1. Pt at the Σ19 (116)[1-10] symmetric tilt grain boundary in bcc Mo, substituting on the most compressed Mo site, one solute atom per 0.61 nm²: r2SCAN (remark: this method missed its lab check) solute binding energy relative to a substitutional site in bulk Mo, negative if bound -1.37 eV